{"compound": "BiAuO2", "space_group": "R-3m", "method": "DFT (r2SCAN)", "formation energy from the elements [eV per atom]": -0.73}
{"compound": "Fe₃Co₄Si", "space_group": "I4/mmm, tetragonal", "method": "DFT (r2SCAN)", "maximum on-site magnetic moment [Bohr magnetons]": 3.13, "magnetic polarization J [T]": 2.04, "abs((N_↑ − N_↓)/(N_↑ + N_↓)) at EF [%]": 28, "ferromagnetic stabilization energy relative to the lowest competing magnetic order [meV per magnetic atom]": 202}
{"compound": "CuHg₂BS₄", "space_group": "I4̄, tetragonal", "method": "an optimally tuned hybrid (PBE-based, with a spin-orbit correction)", "computed direct–fundamental bandgap difference (optimally tuned hybrid functional) [eV]": 0.00}
{"compound": "TaNbS₄", "space_group": "Pm, monoclinic", "method": "r2SCAN+D4", "mean atomic volume [Å^3/atom]": 20.0}
{"compound": "Ho₃Ag₄Sn₄", "space_group": "Immm, orthorhombic", "system": "(121) slab", "method": "BEEF-vdW, on RPBE's structures", "E_ads(O) from BEEF-vdW [eV]": -1.65, "OOH adsorption energy (BEEF-vdW) [eV]": 1.80, "ΔE_O* − ΔE_OOH* (BEEF-vdW) [eV]": -3.45}
{"compound": "CaPdCu", "space_group": "Imma, orthorhombic", "method": "DFT (r2SCAN)", "D_calc [g/cm3]": 6.58, "signed distance to the hull of all other phases (positive above) [meV per atom]": -3, "cohesive energy (E_coh) [eV per atom]": 3.85, "DOS(EF) [per eV per atom]": 0.29}
{"compound": "SrEu₂Zn", "space_group": "P4/mmm, tetragonal", "method": "r2SCAN+rVV10", "bulk modulus B [GPa]": 21}
{"compound": "Ta2FeAl3", "space_group": "P63/mmc", "system": "(10-10) surface", "method": "DFT (r2SCAN)", "WF [eV]": 4.20}
{"compound": "HgCd₂", "space_group": "I4/mmm, tetragonal", "system": "(110) slab", "method": "r2SCAN+rVV10", "surface energy [J m⁻²]": 0.52}
{"compound": "Cu₁₆Hg₈AuSi₇Te₂₄S₈", "space_group": "P1, triclinic", "system": "(010) slab", "method": "r2SCAN+rVV10", "surface energy [J m⁻²]": 0.45}
{"compound": "Mo3Cr22Ni50", "space_group": "P1", "method": "DFT (r2SCAN)", "mean atomic volume [Å^3/atom]": 11.2}
{"compound": "MgGeTeO₆", "space_group": "P3̄1c, trigonal", "system": "(0001) slab", "method": "DFT (r2SCAN)", "remark": "may be polar", "surface energy [J m⁻²]": 2.33}
{"compound": "AgHgBr₃", "space_group": "P2₁/m, monoclinic", "system": "(102̄) slab", "method": "r2SCAN+D4", "remark": "perhaps lowered by a distortion", "surface energy [J m⁻²]": 0.18}
{"compound": "Ba₄Nb₂O₉", "space_group": "P321, trigonal", "method": "HSEsol", "magnetic moment per atom [μB/atom]": 0.00}
{"compound": "Zn₃BeSe₄", "space_group": "P4̄3m, cubic", "method": "DFT-LDA", "shallow-donor binding energy in the hydrogenic effective-mass approximation [meV]": 21.5, "donor Bohr radius [Å]": 35.1, "static permittivity εs in the screened Coulomb potential of a point charge": 9.5}
{"compound": "VPt8", "space_group": "I4/mmm", "method": "DFT (r2SCAN)", "mean atomic volume [Å^3/atom]": 15.0}
{"compound": "Rh3Te2", "space_group": "Cmcm", "system": "(130) surface", "method": "DFT (r2SCAN)", "WF [eV]": 4.67}
{"compound": "ReBe₁₆Sn₁₅As₃₂", "space_group": "P4̄, tetragonal", "method": "DFT (r2SCAN)", "modulus of elasticity in shear [GPa]": 46, "Young's modulus E [GPa]": 112}
{"compound": "Zr₃GaO", "space_group": "Cmcm, orthorhombic", "system": "(130) slab", "method": "DFT-LDA", "WF [eV]": 3.98}
{"compound": "Ir₃Al₅", "space_group": "C2/c, monoclinic", "system": "neutral vacancy on the Ir sublattice", "method": "DFT (r2SCAN)", "change in total supercell magnetisation on introducing a vacancy [Bohr magnetons]": 0.00}
{"compound": "Cu₂HgIn₂S₅", "space_group": "C222₁, orthorhombic", "method": "DFT (r2SCAN)", "mean atomic volume [Å^3/atom]": 22.1}
{"compound": "Hf₂CuAs", "space_group": "P2₁/m, monoclinic", "system": "(111) slab", "method": "DFT (r2SCAN)", "surface energy [J m⁻²]": 1.60}
{"compound": "Ho₃AlN", "space_group": "Pm3̄m, cubic", "method": "RPA on RPBE's orbitals, for r2SCAN's lowest face", "surface formation energy calculated within the random-phase approximation (RPA) [J m⁻²]": 1.38}
{"compound": "Hf₂ReOs", "space_group": "Fm3̄m, cubic", "method": "DFT (r2SCAN)", "formation energy from the elements [eV per atom]": -0.56}
{"compound": "SnB₂O₃F₂", "space_group": "P31m, trigonal", "method": "r2SCAN+rVV10", "mean atomic volume [Å^3/atom]": 10.2}
{"compound": "GaAsO₄", "space_group": "C222₁, orthorhombic", "method": "hybrid DFT (HSE06)", "computed min. direct gap [eV]": 5.40, "computed electronic band gap Eg with SOC included [eV]": 5.40}
{"compound": "LuSiB", "space_group": "P6̄m2, hexagonal", "system": "(112̄2) slab", "method": "DFT (r2SCAN)", "surface energy [J m⁻²]": 1.58}
{"compound": "Zn₂As₂O₇", "space_group": "C2/c, monoclinic", "method": "hybrid DFT (HSE06)", "computed band-gap energy [eV]": 4.20}
{"compound": "Bi7Cu16TaO32", "space_group": "C2", "method": "r2SCAN+U", "formation energy from the elements [eV per atom]": -1.08}
{"compound": "3C-AlN", "method": "DFT (r2SCAN)", "formation energy from the elements [eV per atom]": -1.61, "lab value": "AlN (hexagonal, P63mc): formation enthalpy = -78.47 kcal/mol"}
{"compound": "AgCu₂SbTe₄", "space_group": "I4̄2m, tetragonal", "system": "(110) slab", "method": "r2SCAN+rVV10", "surface energy [J m⁻²]": 0.40}
{"compound": "MgIn₂SnAs₄", "space_group": "I4̄2m, tetragonal", "system": "(102) slab", "method": "DFT (r2SCAN)", "adsorption energy of the undissociated NH₃ molecule with the r²SCAN meta-GGA [eV]": -1.23}